Computed values

SC16 GaAs (space group Pa-3), Pb substituting for Ga, 1 in 16 by mBJ -> calculated largest E$_{g}$ near the Fermi energy 0.285 eV, calculated energy gap between occupied and unoccupied states 0.000 eV [lab value: undoped GaAs (ZnS type, F-43m): band gap 1.35 eV (298 K)]
enargite-type Cu$_{3}$PS$_{4}$ by DD-r2SCANH -> calculated largest E$_{g}$ near the Fermi energy 2.216 eV, calculated energy gap between occupied and unoccupied states 2.216 eV
monoclinic Sc$_{3}$SbSe$_{2}$ (space group C2/c), (010)-oriented surface, 5.9 Å slab by r2SCAN+SOC -> near-Fermi-level density of states (DOS, window half-width ≈ 0.2 eV) 0.458 states/eV per atom
rhombohedral Ir$_{3}$S$_{8}$ (space group R$\bar{3}$), substitutional P on the S site (P$_\text{S}$) (4-fold site), substituted fraction x = 1/24 by DFT (r2SCAN) -> near-Fermi-level density of states (DOS, window half-width ≈ 0.4 eV) 0.085 states/eV per atom
monoclinic CaCuIn$_{4}$ (space group P2$_{1}$/m), neutral Cu vacancy (V$_\text{Cu}$), 24 atoms/cell by DFT (r2SCAN) -> near-Fermi-level density of states (DOS, window half-width ≈ 0.4 eV) 0.314 states/eV per atom
monoclinic ordered In$_{0.5}$Ga$_{1.5}$Se$_{2}$Te (space group Cm), substitutional S on the Te site (S$_\text{Te}$) (next to 3 Ga), S doping level: 8.33% by hybrid DFT (HSE06) -> lattice parameter along the a axis 13.25 angstrom, b 4.042 angstrom, c lattice constant 11.92 angstrom, ⟨d⟩ from the doped site to its 3 NNs 2.363 angstrom, relative variation of the volume per atom -0.936 %
tetragonal Ca$_{4}$Zn$_{3}$In (space group I4/mmm) by DFT-LDA (remark: doubtful: it includes the strain energy of another functional's geometry) -> E$_{form}$ -0.25 eV per atom
tetragonal RuIr$_{4}$Co$_{3}$ (space group P4/mmm) by PET-OMat-S (machine-learned potential) -> volume 13.0 Å3/atom
V5S4 (space group I4/m), Ag substituting for V (12-fold site), 1 in 15 by PBEsol+DMFT -> largest lasting magnetic moment of any d shell in the paramagnetic regime 0.327 Bohr magnetons, max. d-shell μ$_{inst}$ 1.913 Bohr magnetons
rhombohedral Au$_{2}$GeSb (space group R$\bar{3}$m), (11$\bar{2}$0)-oriented surface, 4.0 Å slab by hybrid DFT (HSE06) -> near-Fermi-level density of states (DOS, window half-width ≈ 0.2 eV) 0.348 states/eV per atom
GeSb2Te4 (space group R3m), Na substituting for Sb (site 2 of 2), 1 in 8 by r2SCAN+rVV10 -> lattice parameter along the a axis 4.193 angstrom, c lattice constant 42.71 angstrom, ⟨d⟩ from the doped site to its 6 NNs 3.107 angstrom, relative variation of the volume per atom -1.800 %
Ca4ZrPd5 (space group P4/mmm), (110) surface, 9.7 Å film by DFT (r2SCAN) -> avg. NN distance r$_{NN}$ 2.835 angstrom, film thickness t from the outermost nuclear positions 7.805 angstrom, shortest interatomic distance 2.642 angstrom
monoclinic Cd$_{2}$ZnS$_{2}$Te (space group Cm), (010)-oriented surface, 4.1 Å slab by hybrid DFT (HSE06) -> calculated E$_{g}$^dir 3.169 eV
YScCuS2Te2O14 (space group P1) by DFT (PBEsol) (remark: doubtful) -> hole effective mass (harmonic mean over directions) 4.279 m_e
neodymium rhodium germanide (NdRh₂Ge₂) (space group I4/mmm, tetragonal), (100) facet, 6.2 Å thick by DFT (PBEsol) -> E$_{surf}$ 1.68 J m⁻²
MnAg3S4 (space group I-42m), (100) surface, 5.6 Å film by DFT-LDA (remark: doubtful: it includes the strain energy of another functional's geometry) -> E$_{surf}$ 0.63 J m⁻²